Computed values

| formula | system | method | remark | result |
|---|---|---|---|---|
| amorphous InGaZnO4 (cooled at 270 K/ps) | O atom (bonded to 1 In and 2 Ga; 2.77 Å from the defect) at an O vacancy (charge 0; the missing O was bonded to 1 In, 1 Ga and 2 Zn; nearest metals Ga at 1.5 Å, In at 1.9 Å, Zn at 2.2 Å, Zn at 2.5 Å and In at 3.5 Å) | r²SCAN | such values missed their lab check; a learned potential made the glass | C_Q(¹⁷O) 6.02 MHz; quadrupolar asymmetry 0.37 |
| a 2-atom W cluster on bare Ge(100), with buckled dimers (p(2×2)) | lowest form found, including any reaction with the surface | r2SCAN+rVV10 | this method missed its lab check; may include a change of the surface itself; an atom lies within the surface; it reacts with the surface, and a lower structure may well be missing | energy released per atom when isolated adatoms aggregate into the cluster (positive if exothermic) 0.28 eV; excess energy per atom relative to the bulk metal 2.60 eV; per-atom atomisation energy of the adsorbed cluster into gas-phase atoms, leaving the clean slab 5.75 eV |
| a free-standing (-111) film of 6 cation layers cut from monoclinic (P21/c) HfO2 | bare, doped with 1 Ce for Hf per 44 Å² cell, dopants in the second cation layer | LDA on r2SCAN+rVV10 geometries | not checked against measurements | solution energy (taking up fluorite CeO2 and giving off monoclinic HfO2) 0.881 eV per Ce; change in vacuum-level offset upon doping (face nearer the dopants minus far face) 0.00 eV |
| the aqueous reaction HF + GeHF(SiH3)2 → GeF2(SiH3)2 + H2 | undissociated molecules at 1 mol/L in pure water, no explicit solvent | ωB97M-V/C-PCM//B3LYP-D4 | checked against only a few measurements | free energy of reaction ΔG_r (T = 25 °C) -45.7 kJ/mol |